* Pd at the Σ5 (310)[001] symmetric tilt grain boundary in fcc Ir, one solute atom per 0.94 nm²: r²SCAN (remark: this method missed its lab check) solute binding energy at the most stable site relative to a substitutional site in bulk Ir, negative if bound -0.62 eV